Calculated properties

formula  symmetry  system  theory  remark  result
Sc3PbB  Pm-3m  r2SCAN structure  r²SCAN + Boltzmann transport with a constant relaxation time  this method missed its lab check on Hall coefficients for a constant mean free path; the mean Hall coefficient's sign depends on the scattering that is assumed  low-field ordinary Hall constant at 295 K (positive if hole-like) -26.0 ×10⁻¹⁰ m³/C
RhHg2  P4/mmm  r2SCAN structure  HSE06 + Boltzmann transport with a constant relaxation time  the same calculation in r2SCAN missed its lab check on Hall coefficients for a constant mean free path; a component's sign depends on the scattering that is assumed  weak-field ordinary Hall coefficient at 295 K with the magnetic field along the a axis -1.85 ×10⁻¹⁰ m³/C; low-field ordinary RH (295 K, H ∥ c) -0.314 ×10⁻¹⁰ m³/C; directional mean of the ordinary Hall coefficient for ωcτ ≪ 1 at 295 K (RH < 0 for electrons) -1.34 ×10⁻¹⁰ m³/C